crystal, method, remark, result
the reaction HCOO* → HCO* + O* on Ru(10-15), harmonic transition-state theory on RPBE//rev-vdW-DF2, a much lower path may exist, "log10 k_f(200 °C) in s⁻¹ -4.6; log10 k_f(300 °C) in s⁻¹ -1.6; log10 k_f(400 °C) in s⁻¹ 0.4; log10 of the site-normalized backward rate constant in s⁻¹ at unit coverages, 300 °C 0.2"
elementary step AlH2Cl* + * → AlHCl* + H* on θ-CuAl2(001) with Al termination, harmonic transition-state theory on RPBE//rev-vdW-DF2, -, "log10 k_f(200 °C) in s⁻¹ 10.7; log10 k_f(300 °C) in s⁻¹ 11.1; log10 k_f(400 °C) in s⁻¹ 11.4; log10 of the site-normalized backward rate constant in s⁻¹ at unit coverages, 300 °C 10.7; log10 of the reaction probability per gas-surface collision at 300 °C 0.0"
surface reaction CH2CHC(C)O(ads) + O(ads) → CHCHC(C)O(ads) + OH(ads) on Mo(321), harmonic transition-state theory on r²SCAN+rVV10//rev-vdW-DF2, the same calculation in rev-vdW-DF2 missed its lab check on barriers, "log10 of the forward rate constant in s⁻¹ at 200 °C, per site at unit coverages 0.8; log10 of the forward rate constant in s⁻¹ at 300 °C, per site at unit coverages 2.9; log10 of the forward rate constant in s⁻¹ at 400 °C, per site at unit coverages 4.3; log10 of the site-normalized backward rate constant in s⁻¹ at unit coverages, 300 °C 4.2"
elementary step CHCO* + * → CHC* + O* on Rh(111), harmonic transition-state theory on optB88-vdW//rev-vdW-DF2, the same calculation in rev-vdW-DF2 missed its lab check on barriers, "log10 k_f(200 °C) in s⁻¹ -7.3; log10 k_f(300 °C) in s⁻¹ -3.9; log10 k_f(400 °C) in s⁻¹ -1.5; log10 of the site-normalized backward rate constant in s⁻¹ at unit coverages, 300 °C -0.8"
reaction Al(CH3)(Cp)* → Al(Cp)* + CH3* on Al-terminated RuAl(100), harmonic transition-state theory on optB88-vdW//rev-vdW-DF2, the same calculation in rev-vdW-DF2 missed its lab check on barriers; the saddle has no imaginary mode on a rigid slab, "log10 k_f(200 °C) in s⁻¹ 7.3; log10 k_f(300 °C) in s⁻¹ 8.4; log10 k_f(400 °C) in s⁻¹ 9.1; log10 of the site-normalized backward rate constant in s⁻¹ at unit coverages, 300 °C 10.0"
Al(N(CH3)2)* + H* → Al* + HN(CH3)2* on Al/Ni-terminated NiAl(110), harmonic transition-state theory on optB88-vdW//rev-vdW-DF2, "the same calculation in rev-vdW-DF2 missed its lab check on barriers; the saddle is only one stage's, and another may be higher; DFT didn't follow the whole path", "log10 of the forward rate constant in s⁻¹ at 200 °C, per site at unit coverages -1.6; log10 of the forward rate constant in s⁻¹ at 300 °C, per site at unit coverages 0.8; log10 of the forward rate constant in s⁻¹ at 400 °C, per site at unit coverages 2.6; log10 of the site-normalized backward rate constant in s⁻¹ at unit coverages, 300 °C 8.1"
reaction Ir(Cp)* + O* → Ir(cyclo[CCHCHCHCH])* + OH* on Ir(211), harmonic transition-state theory on RPBE//rev-vdW-DF2, -, "log10 of the forward rate constant in s⁻¹ at 200 °C, per site at unit coverages 0.7; log10 of the forward rate constant in s⁻¹ at 300 °C, per site at unit coverages 2.9; log10 of the forward rate constant in s⁻¹ at 400 °C, per site at unit coverages 4.4; log10 of the site-normalized backward rate constant in s⁻¹ at unit coverages, 300 °C 5.5"
SiBr3N(CH3)2* → SiBr2N(CH3)2* + Br* on the Si-terminated (10-11) surface of hexagonal MoSi2, harmonic transition-state theory on RPBE//rev-vdW-DF2, "the saddle is mainly another motion than the bond's breaking; the reactant is unbound in this method, so this means little", log10 k_f(200 °C) in s⁻¹ 1.3; log10 k_f(300 °C) in s⁻¹ 3.0; log10 k_f(400 °C) in s⁻¹ 4.3
bond scission in CHNH2* giving NH2* and CH* on C49-TiSi2(021) terminated by Si atoms (lattice constants a < c < b), harmonic transition-state theory on r²SCAN+rVV10//rev-vdW-DF2, the same calculation in rev-vdW-DF2 missed its lab check on barriers, "log10 k_f(200 °C) in s⁻¹ 1.6; log10 k_f(300 °C) in s⁻¹ 3.7; log10 k_f(400 °C) in s⁻¹ 5.1; log10 of the site-normalized backward rate constant in s⁻¹ at unit coverages, 300 °C -13.3"
dissociation of adsorbed SiClI3 into SiI3* and Cl* on Si-terminated CoSi2(111), harmonic transition-state theory on rev-vdW-DF2, this method missed its lab check on barriers, "log10 k_f(200 °C) in s⁻¹ 4.4; log10 k_f(300 °C) in s⁻¹ 6.0; log10 k_f(400 °C) in s⁻¹ 7.1; log10 of the site-normalized backward rate constant in s⁻¹ at unit coverages, 300 °C -3.0; log10 of the reaction probability per gas-surface collision at 300 °C -5.8"